Calculated properties

| Compound | Symmetry | System | Method | Electronic density of states near the Fermi level (within about 0.2 eV) [states/eV per atom] |
|---|---|---|---|---|
| CaMg2Zn9 | C2/m | (100) surface, 8.5 Å film | r2SCAN+D4 | 0.339 |